Q: What does SG4 give for K$_2$Cs$_2$OAt$_2$ (space group I4/mmm) (remark: doubtful)?
A: The harmonic average of the effective mass of holes over crystal directions is 2.369 m_0.

Task: estimate the PET-OMAD-S+D3(BJ) (machine-learned potential) result for CdCN2 (space group I-42d) (+1.5% biaxial strain in the (100) plane, other dimensions held).
Answer: strain energy 3.735 meV atom⁻¹ and avg. in-plane stress (+ = tension) 2.517 GPa

Q: What does rev-vdW-DF2 give for Ge2S3Te (space group Pmn21) (on the lattice of Sn2S3Te)?
A: The electronic DOS in a window of about ±0.4 eV centered on the Fermi energy is 0.521 states/eV per atom.

Task: estimate the PET-OMat-S+D3(BJ) (machine-learned potential) result for InScS$_3$ (space group Cmc2$_1$).
Answer: lowest ω$_{opt}$(Γ) (< 0 if imaginary) 46.59 cm⁻¹

Q: What does rVV10 give for GeSeTe (space group C2/m)?
A: The computed band gap is 0.0 eV.

Task: estimate the GGA-PBEsol result for SnAgNaMgS$_4$ (space group I$\bar{4}$) (under uniaxial strain of +0.8% in the [001] direction).
Answer: ε$_s$ 8

Task: estimate the r2SCAN+D3(BJ) result for Mg4SiGeO8 (space group P3m1).
Answer: mean atomic volume 11 Å^3/atom

Task: estimate the r2SCAN+rVV10 result for Cd2SnGeP4 (space group I-4).
Answer: mean atomic volume 24 Å^3/atom

Q: What does r2SCAN+rVV10 give for AlGaPSb (space group P3m1)?
A: The computed band gap is 0.7 eV.

Task: estimate the MACE-MPA-0 (machine-learned potential) result for Pr$_2$LiSe$_3$H (space group Immm).
Answer: mean atomic volume 22 Å^3/atom

Task: estimate the PET-OMat-S (machine-learned potential) result for Cd$_4$SbAsBr$_2$ (space group I$\bar{4}$).
Answer: mean atomic volume 35 Å^3/atom

Task: estimate the G0W0+BSE result for Al2TeSe4 (space group I4/m) (-3% uniaxial strain along [110], other dimensions held) (remark: doubtful: the k-mesh, or the interpolation on it, may be too coarse).
Answer: lowest direct exciton binding energy 0.354 eV

Q: What does LDA give for Sn$_2$Cd$_2$As$_2$PSb (space group C2)?
A: The computed band gap is 0.0 eV.

Q: What does PET-OMAD-S (machine-learned potential) give for Cd4S3Te (space group P3m1)?
A: The B$_0$ is 53 GPa.

Task: estimate the PET-MAD-S 1.6 (machine-learned potential) result for IrNbTaTi (space group F$\bar{4}$3m).
Answer: mean atomic volume 16 Å^3/atom

Task: estimate the r2SCAN+SOC result for RbSiH$_2$ (space group C2).
Answer: E$_f$ -0.2 eV per atom

Task: estimate the r²SCAN result for BaNiZnF6 (space group P312).
Answer: lowest ω$_{opt}$(Γ) (< 0 if imaginary) 70.45 cm⁻¹

Q: What does TPSS give for RuV$_3$ (space group Pm$\bar{3}$n) (remark: doubtful: it includes the strain energy of another functional's geometry)?
A: The E$_f$ is -0.3 eV per atom.

Q: What does r²SCAN give for Mg$_3$BN$_3$ (space group P4/mmm) (at p = 16 GPa)?
A: The lattice constant a is 2.972 Å, the unit-cell parameter c is 7.589 Å, the mass per unit volume is 3.115 g/cc, the mean nearest-neighbour distance is 1.709 Å, the distance from magnesium to the closest atom in its first coordination shell is 1.961 Å and the distance from Mg to its farthest first-shell neighbor is 2.162 Å.
In the lab, Mg3BN3 (hexagonal, Mg3BN3(I), low-pressure phase, P63/mmc) shows a density of 2.39 g/cm³.

Task: estimate the MACE-MPA-0 (machine-learned potential) result for YGdMg$_{10}$ (space group C2/m).
Answer: B$_0$ 39 GPa

Q: What does r²SCAN give for SnC (space group Imm2) (lattice fixed to that of GeC) (remark: without LO-TO splitting)?
A: The highest phonon wavenumber at q = 0 (without LO–TO splitting) is 1361 cm⁻¹.

Q: What does ωB97X give for ZnHgBeS$_3$ (space group Imm2) (+1.5% (100) biaxial strain, out-of-plane dimension fixed)?
A: The computed lowest direct band-gap energy E$_{dir}$ is 6.993 eV.

Task: estimate the GGA-PBEsol result for NiMoTi$_2$ (space group P4/mmm).
Answer: E$_f$ -0.3 eV per atom

Q: What does r²SCAN give for InZnPdBa (space group R3m)?
A: The electronic DOS in a window of about ±0.2 eV centered on the Fermi energy is 0.487 states/eV per atom and the avg. Fermi velocity v$_F$ is 5.112 10⁵ m/s.